Calculated properties

| compound | case | functional | remark | d_min(Hf–O) [angstrom] | max. Hf-O bond distance [angstrom] | d_min(Hf–H) [angstrom] | max. Hf-H bond distance [angstrom] | bond length between surface Hf and adsorbate Si [angstrom] |
|---|---|---|---|---|---|---|---|---|
| bare (001) surface of monoclinic HfO2 | surface Hf atom (bonded to 4 O and 2 H, and to Si of the adsorbate; 0.8 Å below the adsorbate-free surface's top heavy atom) beside intact adsorbed Si2H6, coverage 0.95 per nm² | r²SCAN+rVV10 | the surface is metastable, as it has a lower form; at best metastable, as a reacted form is lower; a bond of the surface opens | 1.90 | 2.19 | 2.04 | 2.08 | 2.94 |